First-principles data

interstitial H near the interface of nitrided SiO2 on Si(110) (0.5 Å into the amorphous SiO2 from interface 1, bonded to 1 N at charge +1, bonded to 1 Si at charge -1) was studied in HSE06 (remark: one site in one model; shallow levels aren't counted), where its equilibrium charge state for any Fermi level position in the Si gap equals 1 e.